First-principles data

Q: What does r²SCAN+rVV10 give for clean TiN(100) with adsorbed GeH4 (non-dissociative adsorption, θ = 0.86 nm⁻²) (remark: the program warned about an electronic state)?
A: The min. d(H–Ti), adsorbate H to surface Ti is 2.34 Å and the largest adsorption-induced change in Ge-H bond length is 0.017 Å.